Computed values

| Formula | Space group | measured | Functional | Result |
|---|---|---|---|---|
| trigonal Na1 P1 Sn1 | P3m1 | - | r2SCAN+rVV10 | density 3.79 g/cm³; cohesive energy 3.10 eV atom⁻¹ |
| orthorhombic As4 Be1 Si3 Ta4 | Amm2 | - | DFT (r2SCAN) | density 9.83 g/cm³; decomposition energy (negative if stable) 27 meV atom⁻¹; cohesive energy 5.57 eV atom⁻¹; density of states at the Fermi energy 0.26 per eV per atom |
| hexagonal Al1 In1 O3 | P63mc | - | DFT (r2SCAN) | density 5.80 g/cm³; decomposition energy (negative if stable) 39 meV atom⁻¹; cohesive energy 5.44 eV atom⁻¹ |
| Pd3Cu2S | P4132 | - | DFT (r2SCAN) | density 8.97 g/cm³; decomposition energy (negative if stable) 166 meV atom⁻¹; cohesive energy 3.91 eV atom⁻¹; density of states at the Fermi energy 0.44 per eV per atom |
| Pb2YSbO6 | P2/c | - | DFT (r2SCAN) | density 8.26 g/cm³; decomposition energy (negative if stable) 12 meV atom⁻¹; cohesive energy 4.98 eV atom⁻¹ |
| tetragonal B2 Os2 Y1 | I4/mmm | - | DFT (r2SCAN) | density 10.80 g/cm³; decomposition energy (negative if stable) 89 meV atom⁻¹; cohesive energy 7.00 eV atom⁻¹; density of states at the Fermi energy 0.45 per eV per atom |
| monoclinic Bi24 Cu7 Mn1 O48 | C2 | - | r2SCAN+U | density 8.52 g/cm³; decomposition energy (negative if stable) 83 meV atom⁻¹ |
| Hf4Mo4Re3Cu | P3m1 | - | DFT (r2SCAN) | density 13.85 g/cm³; decomposition energy (negative if stable) 58 meV atom⁻¹; cohesive energy 6.43 eV atom⁻¹; density of states at the Fermi energy 0.74 per eV per atom |
| cubic C1 O2 | Pa-3 | density = 1560 kg/m³, or 1.56 g/cm³ (dry ice) | r2SCAN+rVV10 | density 1.81 g/cm³; decomposition energy (negative if stable) -217 meV atom⁻¹; cohesive energy 5.85 eV atom⁻¹ |
| SeO2 | Pmc21 | SeO2 (selenolite, tetragonal, P42/mbc): density = 4.161 g/cm³ (299 K, X-ray diffraction) | DFT (r2SCAN) | density 4.16 g/cm³; decomposition energy (negative if stable) 8 meV atom⁻¹; cohesive energy 3.43 eV atom⁻¹ |
| orthorhombic K2 S3 Ti1 | Cmcm | - | r2SCAN+rVV10 | density 2.37 g/cm³; decomposition energy (negative if stable) -36 meV atom⁻¹; cohesive energy 4.27 eV atom⁻¹ |
| rhombohedral B3 Ba1 Na1 O9 Tl2 | R3 | - | DFT (r2SCAN) | density 6.22 g/cm³; decomposition energy (negative if stable) 47 meV atom⁻¹; cohesive energy 5.29 eV atom⁻¹ |
| NiAs-type BaO | P63/mmc | BaO (Fm-3m): cohesive energy = 5.12 eV per atom (atomization enthalpy at 298 K, from measured heats, thermochemical cycle); BaO (halite, Fm-3m): density = 6.09 g/cm³ (calculated from molar volume) | r2SCAN+rVV10 | density 6.30 g/cm³; decomposition energy (negative if stable) 9 meV atom⁻¹; cohesive energy 5.36 eV atom⁻¹ |
| trigonal Ca2 Ge1 S3 | P-3m1 | - | r2SCAN+rVV10 | density 3.14 g/cm³; decomposition energy (negative if stable) 101 meV atom⁻¹; cohesive energy 4.62 eV atom⁻¹ |
| orthorhombic K2 O5 V2 | Pbam | - | DFT (r2SCAN) | density 3.14 g/cm³; decomposition energy (negative if stable) 120 meV atom⁻¹; cohesive energy 5.21 eV atom⁻¹; density of states at the Fermi energy 0.30 per eV per atom |
| triclinic Ge17 Mg14 N32 | P1 | - | DFT (r2SCAN) | density 4.49 g/cm³; decomposition energy (negative if stable) 30 meV atom⁻¹; cohesive energy 4.48 eV atom⁻¹ |
| CuNiVO4 | Imma | - | r2SCAN+U | density 5.48 g/cm³; decomposition energy (negative if stable) 36 meV atom⁻¹ |
| rhombohedral B1 Eu1 O3 | R-3c | - | DFT (r2SCAN) | density 5.53 g/cm³; decomposition energy (negative if stable) 62 meV atom⁻¹; cohesive energy 6.34 eV atom⁻¹ |
| trigonal Ir1 Pt1 Rh1 | P-3m1 | - | DFT (r2SCAN) | density 18.83 g/cm³; decomposition energy (negative if stable) 10 meV atom⁻¹; cohesive energy 6.11 eV atom⁻¹; density of states at the Fermi energy 1.19 per eV per atom |
| trigonal Hf2 Hg1 N1 Pb1 | P3m1 | - | DFT (r2SCAN) | density 13.43 g/cm³; cohesive energy 4.88 eV atom⁻¹; density of states at the Fermi energy 0.557 per eV per atom |
| tetragonal Al5 Ni1 O1 Rh3 | P-4m2 | - | DFT-PBEsol | density 6.72 g/cm³; decomposition energy (negative if stable) 116 meV atom⁻¹; density of states at the Fermi energy 0.27 per eV per atom |
| Ba6SrAgSn8O24 | Amm2 | - | r2SCANh | density 7.03 g/cm³; decomposition energy (negative if stable) 49 meV atom⁻¹ |
| NaAgF4 | I4/mcm | density = 4.23 g/cm³ (KBrF4 type, powder, X-ray density) | r2SCAN+rVV10 | density 4.48 g/cm³; decomposition energy (negative if stable) -96 meV atom⁻¹; cohesive energy 3.21 eV atom⁻¹ |
| trigonal Lu2 O2 S1 | P-3m1 | density = 9.02 g/cm³ (hexagonal) | DFT (r2SCAN) | density 8.87 g/cm³; decomposition energy (negative if stable) -96 meV atom⁻¹; cohesive energy 6.87 eV atom⁻¹ |